Computed values

α-cristobalite SiO2(101) with 4.9 single silanols per nm², C atom (in C6H6N; bonded to H and 2 C; one of 5 alike) of the adsorbed product of the step OH* + aniline → NHPh* + H2O, coverage 0.61 per nm²
functional: r2SCAN ΔSCF on r2SCAN+rVV10 geometries
remark: not checked against measurements; the product may have lower forms
core-level C 1s binding-energy shift (relative to C bonded to H and 2 C in gaseous aniline, C-C 1.39 to 1.40 Å): 0.04 eV
initial-state part of the C 1s shift (relative to C bonded to H and 2 C in gaseous aniline, C-C 1.39 to 1.40 Å): 0.80 eV
final-state (screening) part of the C 1s shift (relative to C bonded to H and 2 C in gaseous aniline, C-C 1.39 to 1.40 Å): -0.76 eV

bare α-Al2O3(1-102), C atom (bonded to 2 O and C, and to O of the surface) of intact adsorbed acetic acid, coverage 0.82 per nm²
functional: PBEsol ΔSCF on r2SCAN+rVV10 geometries
remark: not checked against measurements; at best metastable, as a reacted form is lower
ΔEB(C 1s) relative to C coordinated by 2 O and one C in AcOH gas: -0.37 eV

bare monoclinic HfO2(-111), C atom (bonded to 3 H and N; C-N 1.46 Å) of intact adsorbed Sn(NMe2)4, coverage 0.76 per nm²
functional: HSE06 ΔSCF on r2SCAN+rVV10 geometries
remark: not checked against measurements
carbon 1s binding energy minus that of carbon bonded to 3 hydrogen atoms and one nitrogen atom in gaseous Sn(NMe2)4: -0.09 eV

β-Si3N4(0001) with 6.0 OH and 6.0 NH per nm², C atom (bonded to 3 H and Al; one of 2 alike) of intact adsorbed AlMe2(OiPr), coverage 0.67 per nm²
functional: PBEsol ΔSCF on r2SCAN+rVV10 geometries
remark: not checked against measurements; the surface is metastable, as it has a lower form
C 1s photoelectron binding-energy shift ΔEb, taking C bonded to 3 H and Al in gaseous Me2Al(O-i-Pr) as zero: -1.16 eV